According to PET-OMat-S (machine-learned potential), Mn3Fe3PtNi [#99] has a K_0 of 65 GPa.
According to r2SCAN, InGaSbAs [Cm] (at 0.5 GPa) has a lattice parameter a of 14.33 angstrom, a b-axis lattice constant of 4.316 angstrom, a c of 7.479 angstrom, a mass density of 5.559 g/cc, a ⟨d_NN⟩ of 2.566 angstrom and a shortest Ga–neighbor distance in the first coordination shell of 2.466 angstrom.
According to PBEsol, zinc indium selenide [#111] (remark: without LO-TO splitting) has a maximum zone-center phonon frequency (no LO-TO splitting) of 212 cm⁻¹.
At the rev-vdW-DF2 level, silicon(IV) fluoride [#43] shows a mass density of 2.255 g/cc, a ⟨d_NN⟩ of 1.581 angstrom, a lattice parameter a of 8.749 angstrom, a b-axis lattice constant of 16.12 angstrom, a c of 4.346 angstrom and a Si-site bond length averaged over the 4 nearest neighbours of 1.581 angstrom. Experimentally, SiF4 (cubic, I-43m) has a density of 2.12 g/cm³.